Simulation summary

Mn substituting for Si in Pt2Si in I4/mmm (1 in 8) was studied in r2SCAN, where its spin polarisation near the Fermi level equals 0.05 %, its net spin moment of the cell equals 4.726 μB and its largest spin moment on one atom equals 4.028 μB.
Within PBEsol, a Co_Pd center (8-fold site) in Pd4Ti3 in R-3 (1 in 16) is found to have a substitution energy of 0.19 eV.
A Zr_La center in AlLaBaS4 in P2_1/m (1 in 4) was studied in HSE06, where its calculated widest gap near the Fermi level equals 1.702 eV, its calculated gap between filled and empty levels equals 0.828 eV, its net spin moment of the cell equals 1 μB and its largest spin moment on one atom equals 0.572 μB.
A (101) film of Zr3Fe2Au (about 9 Å thick (on the ordered crystal's own axes), with Ru for the outermost Fe) was studied in r2SCAN (remark: doubtful), where its work function equals 3.74 eV.
A neutral V_Cl center in AcKCl4 in P4/mmm (24-atom cell) was studied in r2SCAN, where its mean outward shift of the defect site's first shell of neighbours equals -0.031 Å and its largest shift of a host atom equals 0.074 Å.
Within PBEsol, the (110) surface of Cu2SiS3 in Cmc21 (16.3 Å film) is found to have an electron affinity of 4.32 eV.
A vanadium dopant on a niobium site in Cu4RhNb in F-43m (1 in 4) was studied in PBEsol, where its density of states within about 0.4 eV of the Fermi level equals 0.473 states/eV per atom.
Within HSE06, a neutral Ti vacancy in Ba3Ti2SnO9 in P-3m1 (30-atom cell, from the pure elements) (remark: doubtful: it includes the strain energy of another functional's geometry) is found to have a formation energy of 16.08 eV.
The (100) surface of GeS2 in Fdd2 (9.2 Å film) was studied in PBEsol, where its ionization potential equals 5.71 eV.
Within PBEsol, Ni5Pd2Co7 in P3m1 is found to have a density of states within about 0.4 eV of the Fermi level of 1.232 states/eV per atom, a spin polarisation near the Fermi level of -59.92 % and a largest spin moment on one atom of 1.780 μB.
The (001) surface of CoSe2 in Fd-3m (11.9 Å film) was studied in PBEsol, where its mean distance to the nearest neighbour equals 2.287 Å, its distance between the film's outermost nuclei equals 9.616 Å and its shortest distance between two atoms equals 2.199 Å.
Mn3V6Ti2Zr in Immm was studied in vdW-DF, where its calculated band gap equals 0.00 eV.
Pt3CuAl6 in P3m1 was studied in r²SCAN+SOC (remark: doubtful: it includes the strain energy of another functional's geometry), where its formation energy equals -0.87 eV per atom.
Within HSE06, ordered Mg0.2Cd0.6Zn0.2Te(11-20) surface in R3m (9.0 Å film) is found to have an electron affinity of 3.47 eV.
Within HISS, Al2ZnCu2 in Pmmn is found to have a density of states within about 0.2 eV of the Fermi level of 0.186 states/eV per atom.
Within optB88-vdW, NbWGe2Si2 in C2/m is found to have a calculated band gap of 0.00 eV.
Within PBEsol, Pt6FeV2(10-10) surface in P-62m (19.1 Å film) (remark: not the ground state; doubtful) is found to have a calculated band gap of 0.00 eV.
GaLa4Sb in C2/c was studied in HSE06 (remark: doubtful: it includes the strain energy of another functional's geometry), where its formation energy equals -0.72 eV per atom.
FeMn3Ca2C4 in C2 was studied in PBEsol, where its density equals 5.186 g/cm³, its mean distance to the nearest neighbour equals 2.041 Å, its lattice constant a equals 5.957 Å, its lattice constant b equals 9.035 Å, its lattice constant c equals 5.108 Å and its β of the conventional cell equals 125.7 °.
A Zr_Sc center in ordered Sc0.5In0.5N in Pmc2_1 (1 in 8) was studied in PBEsol (remark: doubtful), where its substitution energy equals 0.66 eV.
Within r²SCAN+rVV10, CuRu2Sc3(110) surface in P4/mmm (4.5 Å film) is found to have a work function of 3.94 eV.
Cu2Ni3Co(110) surface in P4mm (3.5 Å film) was studied in LDA+SOC (remark: doubtful: it includes the strain energy of another functional's geometry), where its surface energy equals 2.57 J/m².
Within r2SCAN, GaPdSc in P-6m2 is found to have a density of states within about 0.4 eV of the Fermi level of 0.575 states/eV per atom.
A neutral N_i center in GaSr3O in Pm-3m (40-atom cell) was studied in r2SCAN, where its largest shift of a host atom equals 0.357 Å.